Crystal & Space group & System & Functional & Remark & Result \\
\hline
ordered Mg$_{0.25}$Zn$_{0.75}$O & P3m1, trigonal & [0001] axis strained uniaxially by -3% & DFT-PBE & - & lowest Γ-point phonon frequency excluding acoustic modes (imaginary reported as negative) 71.86 cm-1 \\
La1 P2 Pd2 & I4/mmm, tetragonal & - & DFT-PBE & - & lowest Γ-point phonon frequency excluding acoustic modes (imaginary reported as negative) 73.07 cm-1 \\
Pt2 Se4 Te2 Ti1 & C2/m, monoclinic & - & PET-OMat-S (machine-learned potential) & doubtful: it relaxed to a cell whose proportions differ from the given one's by over 8% & lowest Γ-point phonon frequency excluding acoustic modes (imaginary reported as negative) -105.0 cm-1 \\
In4 Mg1 O8 Zn1 & F$\bar{4}$3m, cubic & - & SevenNet-l3i5 (machine-learned potential) & - & lowest Γ-point phonon frequency excluding acoustic modes (imaginary reported as negative) 77.78 cm-1 \\
CuWO3 & Pm-3m & - & DFT-PBEsol & - & lowest Γ-point phonon frequency excluding acoustic modes (imaginary reported as negative) -78.40 cm-1 \\
cinnabar HgTe & P3121 & at 2 GPa & DFT-PBEsol & - & lowest Γ-point phonon frequency excluding acoustic modes (imaginary reported as negative) 28.10 cm-1 \\
Ge1 Ni2 Si3 Ti2 & Pm, monoclinic & - & PET-OMat-S (machine-learned potential) & - & lowest Γ-point phonon frequency excluding acoustic modes (imaginary reported as negative) -38.54 cm-1 \\
MoSi2-type Hf$_{2}$Cu & I4/mmm, tetragonal & [001] axis strained uniaxially by +1.2% & PET-MAD-S 1.6 (machine-learned potential) & - & lowest Γ-point phonon frequency excluding acoustic modes (imaginary reported as negative) 124.3 cm-1 \\
Ca2 O6 P1 Sb1 & Fm$\bar{3}$m, cubic & at 4 GPa & MACE-MPA-0 (machine-learned potential) & - & lowest Γ-point phonon frequency excluding acoustic modes (imaginary reported as negative) -220.6 cm-1 \\
Cd1 Mg2 Se4 Zn1 & Pm, monoclinic & - & DFT-PBEsol & - & lowest Γ-point phonon frequency excluding acoustic modes (imaginary reported as negative) 41.43 cm-1; ε$_{∞}$ (isotropic average) 6.162 \\
Bi2 Cl1 La1 O4 & P4/mmm, tetragonal & - & DFT-PBEsol & - & lowest Γ-point phonon frequency excluding acoustic modes (imaginary reported as negative) 51.08 cm-1 \\
cubic barium tin oxide & - & - & DFT-PBEsol & - & lowest Γ-point phonon frequency excluding acoustic modes (imaginary reported as negative) 125.0 cm-1 \\